Formula; Symmetry; Functional; Remark; Result
O6PSrV; P2_1/c, #14; r2SCAN; -; "DOS effective mass m_d* of the conduction band 10 m₀; 300 K effective density of conduction-band states N_C 8.1e+20 cm⁻³; gap to the next-higher conduction band 0.00 eV; hole effective mass m_p* 4.9 m₀; density-of-states mass m_d* for holes 4.7 m₀; VB effective density of states at 300 K 2.5e+20 cm⁻³"
GaLaNiZn2; Imm2, #44; r2SCAN; -; "modulus of rigidity 17.1 GPa; tensile modulus 48.1 GPa; Poisson ratio 0.41; density 7.18 g/cm^3; K 86.3 GPa; universal anisotropy index A^U 14"
CsNa2Gd2(BO3)(PO4)2; Cmcm; r2SCAN; -; net magnetization 0.00 μ_B/atom
La2Au5Al5; Pmmm; r2SCAN; -; "Drude plasma energy ħΩ_p 4.75 eV; RMS Fermi velocity 7.21 ×10⁵ m/s; λ × ρ_0 16.6 ×10⁻¹⁶ Ω m²; minimum unscreened plasma frequency 4.60 eV; ħω_p (max) 4.84 eV; electrical resistivity times electron mean free path (ρ·λ) for transport along the best axis 15.5 ×10⁻¹⁶ Ω m²"
BiHf6Sn; Pm-3, #200; r2SCAN; -; DOS at the Fermi level 1.20 per eV per atom
Nb2TeS3; Pm; r²SCAN+rVV10; -; E_f -1.04 eV per atom
AgAu7Al2; I4/mmm; r2SCAN; -; E_f -0.21 eV per atom
Co3NiO8Tl; C2/m, #12; r²SCAN+U; -; "thallium 6s occupation number per atom 0.9; band center ε_6s − E_VBM of occupied Tl states -5.23 eV; thallium 6p occupation number per atom 0.6; band center ε_6p − E_VBM of occupied Tl states -4.24 eV; nickel 3d occupation number per atom 8.1; band center ε_3d − E_VBM of occupied Ni states -3.68 eV"
CoCu14Al; Amm2; r2SCAN; -; E_f -0.01 eV per atom
O4PdS; Cc, #9; r²SCAN+rVV10; -; mean atomic volume 13.5 A^3/atom
Br5LaRa; C2/c, #15; r²SCAN+rVV10 shifted to the HSE06 gap; -; "n (λ = 589 nm, E at 40° to c) 1.97; n_b(589 nm) 2.02; refractive index at 589 nm in a direction 43° from the a axis 2.02"
tetragonal GaMnPt2; -; r2SCAN; -; "closest Pt–Ga contact distance 2.71 Å; closest Pt–Mn contact distance 2.71 Å"
Fe6Ge6Sc; P6/mmm, #191; r2SCAN; -; "electric field gradient (EFG) V_zz at scandium nuclei -0.62 ×10²¹ V/m²; electric field gradient asymmetry η at the scandium nucleus 0.00; absolute value of eQV_zz/h at the scandium nucleus 3.27 MHz; highest pure quadrupole resonance frequency of scandium 0.702 MHz; electric field gradient (EFG) V_zz at iron nuclei -3.47 ×10²¹ V/m²; electric field gradient asymmetry η at the iron nucleus 0.77"
Sc3RuAl3Ge2; P-62m; r2SCAN; -; "real permittivity ε′ at 633 nm 10; imaginary dielectric function ε_2(633 nm) 20"
AsSY; Pnma, #62; r2SCAN; -; "K/μ 1.47; speed of sound (longitudinal) 5.67 km s⁻¹; transverse speed of sound 3.39 km s⁻¹; average sound velocity 3.75 km s⁻¹; Debye temperature (Θ_D) 406 K; lower limit of lattice thermal conductivity 0.92 W/(m K)"
CsC2AsH6Se2; C2/c; r2SCAN; elastically unstable; "second-order elastic constant C44 2.4 GPa; second-order elastic constant C55 3.6 GPa; second-order elastic constant C66 3.4 GPa; second-order elastic constant C15 -1.5 GPa; second-order elastic constant C25 -1.1 GPa; second-order elastic constant C35 -1.2 GPa"
Ba6PtRh; Amm2, #38; r²SCAN+rVV10; -; net magnetization 0.04 μ_B/atom
La6C2N; C2/m; r²SCAN+rVV10; -; "mean net atomic charge of La from Bader analysis 0.96 e; mean net atomic charge of C from Bader analysis -1.97 e; mean net atomic charge of N from Bader analysis -1.80 e"
In2STe2; C2/m, #12; r²SCAN + SOC; -; "hole-band spin splitting 0.00 meV; spin-splitting coefficient α_VB 0.00 eV Å; spin-splitting energy ΔE (CB) 0.00 meV; conduction-band spin-splitting constant α 0.00 eV Å"
Ga4Pd; P-42_1c, #114; r2SCAN; -; "N_4d(E_F) of Pd in states/(eV·Pd atom) 0.24; N_4s(E_F) of Ga in states/(eV·Ga atom) 0.12; N_4p(E_F) of Ga in states/(eV·Ga atom) 0.22"
Ga4Sc2Y; I4/mmm, #139; r2SCAN; -; "electric field gradient (EFG) V_zz at gallium nuclei 6.02 ×10²¹ V/m²; electric field gradient asymmetry η at the gallium nucleus 0.93; absolute value of eQV_zz/h at the gallium nucleus 24.9 MHz; highest pure quadrupole resonance frequency of gallium 14.1 MHz"
InLa2Y; P4/mmm, #123; r2SCAN; -; "mean Bader atomic volume of lanthanum 30.0 Å³; mean Bader atomic volume of yttrium 23.2 Å³; mean Bader atomic volume of indium 42.0 Å³"
CaO2SbU; I4mm, #107; HSE06; -; theoretical band gap 0.00 eV
CaCrLaO6V; Pc, #7; r²SCAN+U; -; second-order elastic constant C46 0.7 GPa